Computed values

formula	symmetry	theory	lowest ω_opt(Γ) (< 0 if imaginary) [cm-1]
Cd3Zn5S6Se2	P3m1	MACE-MPA-0 (machine-learned potential)	19.18
CuInSnS4	I-4	PBEsol	79.34